Within HSE06+D3, a freestanding sheet of InBiS (C2/m) (3 layers) is found to have an electron affinity of 3.65 eV.
Within WC, the (11-20) surface of LiBaP (P-6m2) (13.1 Å film) is found to have an electron affinity of 1.50 eV.
Within HSE06 hybrid DFT, a (11-20) slab of Sr2AsCl (R-3m) (6.7 Å film) is found to have an electron affinity of 2.67 eV.
Within HISS+SOC, a (010) slab of HgZn2Te3 (Imm2) (13.2 Å film) is found to have an electron affinity of 3.60 eV.
Within DFT-LDA, a (100) slab of CdHg2Zn2Se5 (I-4m2) (4.2 Å film) is found to have an electron affinity of 3.99 eV.
The neutral Se vacancy (4-fold site) in a sheet of ScSe2 (36-atom cell) was studied in vdW-DF3-opt2, where its electron affinity equals 4.52 eV.
The (010) surface of NiYb (Pnma) (5.8 Å film) was studied in BEEF-vdW (remark: 4f levels left out), where its electron affinity equals 3.37 eV.
Within r2SCAN meta-GGA, the (010) surface of Ga2S2Te (Cc) (13.9 Å film) is found to have an electron affinity of 4.40 eV.
A (010) slab of Sc5GaN6 (C2/m) (9.4 Å film) was studied in GGA-PBEsol, where its electron affinity equals 2.75 eV.
A (010) slab of ordered Ge0.75Si0.25 (Pmc2_1) (20.6 Å film, hydrogen-capped) was studied in GGA-PBEsol, where its electron affinity equals 3.82 eV.
A (10-10) surface slab of Mn2AlO6 (about 8 Å thick (on the ordered crystal's own axes), with Cr for the outermost Mn) was studied in DFT-LDA, where its electron affinity equals 6.81 eV.
Within HSE06 hybrid DFT, a (100) slab of FrNaH2 (P4/nmm) (9.0 Å film) is found to have an electron affinity of 0.83 eV.